Computed values

compound  space group  system  functional  remark  result
amorphous SiO2 with 4.1 OH per nm²  -  1,3-diisopropylimidazol-2-ylidene adsorbed, 1.45 nm² cell  transition-state theory on r²SCAN+rVV10  not checked against measurements; one patch of a glass that a learned potential made; the slab has a lower form  Arrhenius activation energy of molecular desorption at 250 °C 1.50 eV; log10(ν_des / s⁻¹) for desorption of the intact molecule at 250 °C 18.3; log10 of the first-order rate constant for molecular desorption in s⁻¹ at 150 °C 0.4; log10 of the first-order rate constant for molecular desorption in s⁻¹ at 250 °C 3.9; log10 of the first-order rate constant for molecular desorption in s⁻¹ at 350 °C 6.2; log10 of the first-order rate constant for molecular desorption in s⁻¹ at 450 °C 7.8
reaction Ta((CH3)3CN)* → Ta* + (CH3)3CN* on N-terminated ε-TaN(10-11)  -  -  RPBE//rev-vdW-DF2  this method puts whole depositions too far uphill  reaction energy E_rxn, non-interacting separate adsorbates 0.34 eV
gas-phase conversion of ScBr₃ to Sc(HCOO)Br₂ via protonolysis by HCOOH with release of HBr  -  -  PBE0-D3(BJ)//ωB97X-D3(BJ)  the same calculation in ωB97M-V missed its lab check on activation energies; the saddle lies below the separated products  H(TS) − H(separated reactants) at 298 K on the singlet (S = 0) surface -63.3 kJ/mol
surface reaction SiHCH₂CHCH₂* → SiCH₂CHCH₂* + H* on the Si-terminated IrSi(011) surface (axes b < a < c)  -  -  r²SCAN+rVV10//rev-vdW-DF2  the same calculation in rev-vdW-DF2 missed its lab check  activation barrier relative to the adsorbed reactant 0.61 eV
amorphous oxide with a metal composition of In:Ga:Zn = 4:2:3  -  11 non-hydroxyl O atoms (those within 4 Å of the defect) at interstitial H (charge +1; as a hydroxyl; nearest metals Zn at 2.4 Å, In at 2.5 Å, Zn at 2.5 Å, In at 2.6 Å and In at 2.6 Å)  r2SCAN  not checked against measurements; a learned potential made the glass; without the cell's charged background, about 0.2 eV higher per unit of positive charge  average initial-state O 1s core-level binding energy shift relative to the same atoms in the defect-free structure 0.12 eV
amorphous Ta₂O₅ with 4.7 OH/nm²  -  reaction O-H* + Ru(EtCp)2 → O-Ru(EtCp)* + EtCpH (Ru(EtCp)2 = bis(ethylcyclopentadienyl)ruthenium) at a full inhibitor layer of aniline (bound by aniline + OH* → C6H6N* + H2O; 3.9 per nm²), less one molecule per cell,, 1.27 nm² cell, gas at 10 Pa  transition-state theory on HSE06-D3(BJ)//r²SCAN+rVV10  not checked against measurements; crowded by its periodic images; from a constrained structure, not a true saddle; one patch of a glass that a learned potential made; the product can fall back, so it assumes a further step that takes 1 s; the slab has a lower form; with estimated vibrations  log10 of the net rate per site in s⁻¹ at 150 °C, for this reaction in the absence of competing ones -21.8; log10 of the net rate per site in s⁻¹ at 250 °C, for this reaction in the absence of competing ones -16.8; log10 of the net rate per site in s⁻¹ at 350 °C, for this reaction in the absence of competing ones -13.4
bare (110) face of tungsten  -  inhibitor layer of phenylphosphonic acid (bound by PhPO3H2 → PC6H6O3* + ½ H2), 1.48 nm² cell  optB88-vdW//r²SCAN+rVV10  r2SCAN+rVV10 missed its lab check on layers' densities and losses  differential reaction energy per molecule between coverages of 0 and 0.7 nm⁻² -4.61 eV; differential reaction energy per molecule between coverages of 0.7 and 1.3 nm⁻² -4.72 eV; differential reaction energy per molecule between coverages of 1.3 and 2 nm⁻² -4.31 eV; differential reaction energy per molecule between coverages of 2 and 2.7 nm⁻² -1.66 eV
isolated slab with 8 metal-atom layers built from bulk P42/nmc HfO₂ in the (100) orientation  -  indexed on a 3.6 × 3.6 × 5.2 Å cell, with 3 H2O taken up on each face per 37 Å² cell  r²SCAN on r²SCAN+rVV10 geometries  not checked against measurements  bulk energy of the parent phase with respect to monoclinic P21/c bulk 147.5 meV per cation
pseudomorphic Rh/Ta(110)  -  1 monolayer  r²SCAN+rVV10  -  vacuum level relative to the Fermi level 4.40 eV; shortest distance between the first layer and substrate Ta atoms 2.55 angstrom; atoms-in-molecules (AIM) charge per atom of the first layer -0.60 e; top-layer spin magnetic moment per atom (Hirshfeld, absolute value) 0.00 μ_B; top-layer d-band centroid relative to the Fermi energy -1.66 eV
gas-phase unimolecular decomposition of the S₂Cl₂ cation to SSCl + Cl⁺  -  parent molecule: disulfur dichloride  ωB97M-V//ωB97X-D3(BJ)  not checked against measurements  dissociation energy at 0 K 5.86 eV
Si(001)-(2×1) surface covered with adsorbed hydrogen  -  band of the bend of SiH bonded to three Si (4 modes per cell) at the reacting site after the step H* + H* → H2(g) (with one atom from each of two neighbouring top atoms that aren't dimerised (SiH-H and SiH-H); each site atom also has an outer H), 2.4 nm² cell  r²SCAN+rVV10  the product may have lower forms  lower end of the band's harmonic frequency range 599 cm-1; harmonic wave number of the uppermost mode in the band 633 cm-1
amorphous oxide with a metal composition of In:Ga:Zn = 1:1:2  -  O atom (bonded to 1 Ga and 3 Zn at 1.87 to 2.23 Å), defect-free, quenched sample 1  HSE06 on r²SCAN geometries  such values missed their lab check; a learned potential made the glass  oxygen-17 quadrupolar coupling C_Q -3.26 MHz
RuAl  Pm-3m  slip by 1/2[1-11] on (110), under 3% compressive strain along the plane's normal, counting the work against that constant stress  r2SCAN  not checked against measurements; this method probably overstates the magnetism  unstable stacking-fault energy, also relaxed sideways 1222 mJ/m²; fractional slip displacement at the energy maximum, with lateral as well as normal relaxation 0.48
CrB-type YSi  -  (010) top surface, current along [001], single crystal with fully diffuse surfaces  r²SCAN + a Boltzmann size-effect model  not checked against measurements; its bulk resistivity comes from a calculation that missed its lab check  resistivity at 295 K for a film thickness of 5 nm 17.2 micro-ohm cm; resistivity at 295 K for a film thickness of 10 nm 14.5 micro-ohm cm; resistivity at 295 K for a film thickness of 20 nm 13.0 micro-ohm cm
tetragonal P42/nmc phase of ZrO₂ with 3.12% of the O sublattice left vacant without charge compensation  -  clamped to the polar phase's (001) plane at 0% biaxial strain, in its own lowest orientation, Zr32O62 cell  r2SCAN  not checked against measurements  average high-frequency dielectric constant ε∞ 5.50
O vacancy with extra NH, near the a-SiO₂/a-InGaZnO₄ interface  -  1.2 Å into the amorphous InGaZnO4 from interface 2  TASK  one site in one model; a metastable level in HSE06; the glass itself may hold the carrier; the passivant doesn't stay bonded at the defect; the same calculation in HSE06 missed its lab check  Et − Ev (+2/+1), a-InGaZnO₄ 0.55 eV
(2×1)-O/Mo(110) with 1/2 ML of O at 3-fold sites  -  reaction Hf(NMe2)4 → C8H23HfN4* + H* (by C-H scission, with the H going to the surface's O; Hf(NMe2)4 = tetrakis(dimethylamido)hafnium), 1.12 nm² cell  r²SCAN+rVV10  crowded by its periodic images; other bonds change too  net Bader charge of the reacting Mo atom at the TS 0.65 e; net Bader charge of the reacting O atom at the TS -1.19 e; net Bader charge of the reacting C atom at the TS -0.01 e; net Bader charge of the reacting H atom at the TS 0.45 e
interstitial H at the metastable form of the coincidence interface of C54 TiSi2(001) with N-terminated TiN(111)  -  one solute atom per 1.38 nm², matched at 7:19 surface cells, rotated by 4.2°, TiN strained by -3.1% and -3.6%, with a the shortest axis and c the longest  PBEsol  the same calculation in r2SCAN missed its lab check; an idealized interface, with no sites tried inside the TiN; the clean interface may be only metastable; the fracture surfaces are metastable; the conductor would break within itself first  change in ideal work of separation per segregant atom, Rice-Wang thermodynamic model, segregant on the TiN fracture surface (negative if embrittling) -1.43 eV
non-crystalline InGaZnO₄ formed by cooling at 270 kelvin per picosecond  -  O atom (bonded to 2 In and 1 Ga; 2.37 Å from the defect) at interstitial H (charge -1; as H on metal; nearest metals Ga at 1.6 Å, Ga at 2.3 Å, In at 2.5 Å, Ga at 3.0 Å and Ga at 3.2 Å)  HSE06 on r²SCAN geometries  such values missed their lab check; a learned potential made the glass; usually not the lowest form at this charge  oxygen-17 quadrupolar coupling C_Q 5.23 MHz
β-Si₃N₄  P6₃/m  point defect Tiᵢ, charge +1, spin 3/2, about S6 symmetry, nucleus: N with 3 Si at 1.73 to 1.74 Å, 3.28 Å from the atom with the most spin, mean of 6 alike  HSE06  -  nitrogen-14 hyperfine interaction tensor eigenvalue closest to zero 1.40 MHz; principal component of A(¹⁴N) with the second-largest magnitude 1.42 MHz; largest-magnitude principal value of the ¹⁴N hyperfine tensor 2.39 MHz; core contribution to A_iso(¹⁴N) -0.15 MHz
splitting of a free IrClBr₂ molecule into neutral IrClBr and Br fragments  -  -  CCSD(T)//ωB97X-D3(BJ)  not checked against measurements  bond dissociation energy (BDE) at 0 K 1.99 eV
zinc-blende GeSi  F-43m  La on Ge's site, ordered model, charge -1, La relaxed off the site, like an interstitial beside a vacancy, no free-carrier scattering, 1e20 defects/cm³  HSE06 (partly with r²SCAN force constants) + T-matrix and Boltzmann transport  the same calculation in r2SCAN missed its lab check on dopants that give free carriers; from a small supercell, whose images affect the defect strongly; the real, disordered material conducts heat much less well; rough, as an atom is too loosely held to be harmonic  κ_lat at 300 K with boundary scattering (L = 20 nm) 5.98 W/mK; κ_lat at 300 K with boundary scattering (L = 100 nm) 9.56 W/mK; κ_lat at 300 K with boundary scattering (L = 1000 nm) 12.7 W/mK
gas-phase dissociative electron attachment e⁻ + VEtCl3 → VEtCl2⁻ (rearranged) + Cl  -  -  ωB97M-V//ωB97X-D3(BJ)  not checked against measurements  thermochemical onset at 0 K 1.09 eV
Cl on O's site in amorphous In-Ga-Zn oxide (In:Ga:Zn = 3:1:1)  -  -  HISS  a learned potential made the glass; not checked against measurements  O vacancy filling energy standard deviation across sites (½Cl₂ as the source, initial charge 0, final charge +1, Fermi energy at the CBM) 0.72 eV; O vacancy filling energy standard deviation across sites (½Cl₂ as the source, initial charge +2, final charge +1, Fermi energy at the CBM) 0.64 eV